* bare Mo(110) versus hydroxylated wurtzite ZnO(0001), with 5.6 bridging OH per nm², initial uptake of Mo(CO)6 with no inhibitor, precursor at 10 Pa: transition-state theory on r2SCAN+rVV10 (no better than guessing on published processes) (remark: this method missed its lab check on sticking probabilities; first steps on ideal surfaces, not a film's selectivity; this approach missed its lab check on selectivity; uptake on Mo(110) may be too high) log10 of the Mo(110)/ZnO uptake rate ratio at 150 °C 3.0